{"formula": "SrMg2N2(01-11) slab", "sg": "No. 164", "xc": "the study of adsorption in HSE06 (starting from r2SCAN's structures)", "remark": "at this coverage", "DFT-HSE06 adsorption energy of atomic hydrogen [eV]": -0.25}